Computed values

SrRhGe3 (I4mm); HSE06; density of states within about 0.2 eV of the Fermi level: 0.280 states/eV per atom; shear modulus (Hill average): 39.12 GPa; Young's modulus (Hill average): 102.4 GPa; elastic constant C11: 141.3 GPa; elastic constant C12: 52.07 GPa; elastic constant C13: 66.02 GPa
AlCo (P6/mmm); optB86b-vdW; density of states within about 0.2 eV of the Fermi level: 1.165 states/eV per atom; spin polarisation near the Fermi level: -60.60 %; largest spin moment on one atom: 0.538 μB
Cu2InW (P4/mmm); OFR2; density of states within about 0.2 eV of the Fermi level: 0.333 states/eV per atom; mean Fermi velocity: 6.109 10⁵ m/s
C5NbSi3Ta (P3m1), at 4.5 GPa; r2SCAN (remark: doubtful: the average over energy may be far from the value at the Fermi level itself, and can even change the other way); density of states within about 0.2 eV of the Fermi level: 0.315 states/eV per atom